Calculated properties

compound	symmetry	case	theory	remark	formation enthalpy [eV]
SrMgZn$_{2}$Ge$_{2}$	P-3m1	neutral Ge$_\text{i}$ center, 24-atom cell, from the pure elements	SOGGA	doubtful	1.94
Mg2CdZn5O8	P3m1	neutral Zn interstitial, 48-atom cell, from the pure elements	DFT (PBEsol)	-	1.22